Calculated properties

crystal  case  method  shortest bond from adsorbate C to surface Rh [Å]  C-H bond length within the adsorbate [Å]  C-O bond length within the adsorbate [Å]  O-H bond length within the adsorbate [Å]
MeCp-precovered Rh(111) (1.9 ligands/nm²) with adsorbed CHOH  surface cell area 1.57 nm²  rev-vdW-DF2  2.05  1.11  1.38  0.99